Calculated properties

Within r²SCAN+rVV10, isolated N2 molecule on an unsupported 1H-MoS2 monolayer containing a vacancy of one Mo together with all six of its S neighbours (chemisorbed) (remark: one such state, which may not be the lowest) is found to have a maximum atomic displacement in the sheet of 0.27 Å, a net spin magnetic moment μ_s of 0.00 μ_B, a largest opposing on-site moment, absolute value inside the PAW augmentation sphere of 0.66 μ_B and a magnitude of the largest atomic moment in its PAW sphere of 0.72 μ_B.